Calculated properties

Formula  Case  Functional  Remark  Result
the gas-phase ion-pair formation e⁻ + HfF2(NH2) → HfF(NH2)⁺ + F⁻ + e⁻  -  B2GP-PLYP-D3(BJ)//ωB97X-D3(BJ)  not checked against measurements  thermodynamic energy threshold E_thr at 0 K 10.27 eV
gas-phase dissociative ionization e⁻ + CoCp(CO)(NH3) → CoCp(NH3) + CO⁺ + 2 e⁻  -  B2GP-PLYP-D3(BJ)//ωB97X-D3(BJ)  not checked against measurements; the double hybrid and the other functionals disagree; a ground state's spin is unsure; spin-contaminated  thermodynamic energy threshold E_thr at 0 K 14.57 eV
Mo(110), with half a layer of O in threefold hollows (2×1)  O atom (bonded to C, and to Mo of the surface) of intact adsorbed CoCp(CO)2, coverage 0.89 per nm²  PBEsol ΔSCF on r²SCAN+rVV10 geometries  its lab check passed, but had no case like this  O 1s core-electron binding energy (CEBE) from EF on a scale anchored to one measured line 531.44 eV
zinc-blende carborundum  sulfur substitutional on carbon, net charge +2 e  r²SCAN  -  nearest-neighbor S–Si distance (4 Si atoms) 2.18 Å; S–Si stretching force constant for the 4 nearest Si neighbors 8.3 eV/Å²
the gas-phase abstraction WH2Cp2 + Cl → WHCp2 + HCl  -  ωB97X-D3(BJ)  -  molar activation entropy from infinitely separated reactants along the doublet reaction path at 1 bar and 298 K -108.6 J/(mol K); zero-point vibrational energy contribution to the enthalpy of activation from separated reactants along the doublet path -6.5 kJ mol⁻¹
Al,Ge-codoped polar orthorhombic (Pca2_1) ZrO2 with Al on 6.25% and Ge on 3.12% of the cation sites and compensating vacancies on 1.56% of the O sites  unstressed, disorder represented by a single Zr29Al2GeO63 quasirandom cell  HSE06  not checked against measurements; the polar phase is strongly distorted  a 5.271 Å; lattice constant b 5.018 Å; c 5.063 Å
diamond (carbon)  aluminum–vacancy pair, energetically preferred configuration in each charge state  r²SCAN  -  V_rel (q = 0) 4.7 Å3; lowest (most negative or least positive) strain derivative of the formation energy among defect orientations, (001) biaxial tension, q = 0 -283 meV/%; maximum dE_f/dε over defect orientations for biaxial tensile strain in the (001) plane, charge state 0 -216 meV/%; rate of change of the formation energy with uniaxial-stress tensile strain along [110], q = 0, lowest value over orientations -262 meV/%; strain derivative of the defect formation energy for uniaxial stress along [110] (tensile strain positive), charge state 0, maximum over defect orientations -7 meV/%
amorphous InGaZnO4 (cooled at 3 K/ps)  O atom (bonded to 3 In and 1 Ga; 3.52 Å from the defect) at interstitial H (charge -1; as H on metal; nearest metals Ga at 1.6 Å, Zn at 2.0 Å, Zn at 2.4 Å, Ga at 3.1 Å and Zn at 3.1 Å)  r²SCAN  such values missed their lab check; a learned potential made the glass; usually not the lowest form at this charge  C_Q (e²qQ/h) of ¹⁷O 3.11 MHz; asymmetry ηQ of the quadrupole coupling tensor 0.31
wurtzite AlN alloyed with Zn and Ge at 8.33% and 8.33% of the cation sites, respectively  zero pressure, one Al40Zn4Ge4N48 SQS, single-domain state  r²SCAN  not checked against measurements  piezoelectric constant e33 1.32 C/m²; piezoelectric constant e31 -0.54 C/m²; piezoelectric constant e15 -0.31 C/m²; thin-film piezoelectric stress constant e31,f (clamped) -0.90 C/m²
F2 adsorbed on the clean anatase TiO2(101) surface  molecular adsorption, coverage 0.86 nm⁻²  r²SCAN+rVV10  not checked against measurements; at best metastable, as a reacted form is lower in r2SCAN+rVV10  electronic adsorption energy ΔE_ads, exothermic negative -0.30 eV
amorphous InZnO_x (In/Zn = 5/1)  O atom (bonded to 4 In; 2.79 Å from the defect) at interstitial H (charge -1; as H on metal; nearest metals In at 1.9 Å, In at 2.0 Å, In at 2.2 Å, In at 3.2 Å and Zn at 3.3 Å)  r²SCAN  not checked against measurements; a learned potential made the glass; usually not the lowest form at this charge; without the cell's charged background, about 0.2 eV higher per unit of positive charge; with the core hole its sign may differ  initial-state contribution to the O 1s binding energy shift from the average over O atoms in the defect-free film 0.02 eV; O 1s binding energy shift without final-state effects, relative to the same atom in the absence of the defect -0.21 eV
amorphous SiO2 with 4.1 OH/nm²  trimethylaluminium adsorbed, slab cell with a surface area of 1.45 nm²  transition-state theory on rev-vdW-DF2//r²SCAN+rVV10  not checked against measurements; one patch of a glass that a learned potential made; the slab has a lower form  kB T² d ln k_des/dT for molecular desorption at 250 °C 0.85 eV; common logarithm of k_des in s⁻¹ for the molecularly adsorbed species leaving intact at 150 °C 8.0; common logarithm of k_des in s⁻¹ for the molecularly adsorbed species leaving intact at 250 °C 10.0; common logarithm of k_des in s⁻¹ for the molecularly adsorbed species leaving intact at 350 °C 11.3; common logarithm of k_des in s⁻¹ for the molecularly adsorbed species leaving intact at 450 °C 12.2
alpha-gallium sesquioxide  arsenic substitutional on gallium, charge state 0, defect concentration 1×10²⁰ cm⁻³, orientational average  HSE06 (partly with r²SCAN force constants) + T-matrix and Boltzmann transport  the same calculation in r2SCAN missed its lab check; may not be converged in the phonon mesh  thermal conductivity (lattice part, 200 K) 18.9 W/m·K; thermal conductivity (lattice part, 400 K) 9.32 W/m·K; thermal conductivity (lattice part, 600 K) 6.38 W/m·K
substitutional Re on the Mo site next to Te vacancy in freestanding 2H-MoTe2 monolayer  -  dielectric-dependent range-separated hybrid r²SCAN  -  equilibrium charge state at midgap 0.00 e; q_max (stable charge states) 1 e; minimum stable charge state -1 e
pristine copper (111) substrate  O atom (bonded to H and C) of intact adsorbed HCOOH, surface coverage 1.14 nm⁻²  r²SCAN+rVV10  -  interatomic distance between bonded O and H atoms 1.00 Å; interatomic distance between bonded O and C atoms 1.31 Å; vertical offset Δz from the highest non-H atom of the pre-adsorption surface 3.0 Å
dissociative attachment process e + Mo(O)H2 → O⁻ + MoH2 in the gas phase  -  CCSD(T)//ωB97X-D3(BJ)  not checked against measurements; some of this molecule's thresholds have a large triples correction  thermodynamic energy threshold E_thr at 0 K 5.17 eV